Formula	Space group	System	Theory	Integrated spin density summed over all Al sites [electrons]	Integrated spin density summed over all Hg sites [electrons]	Integrated spin density summed over all N sites [electrons]
wurtzite AlN	P63mc	Hg on Al's site, charge +1, spin 1, about Cs symmetry	r²SCAN on HSE06 geometries	0.02	0.18	1.80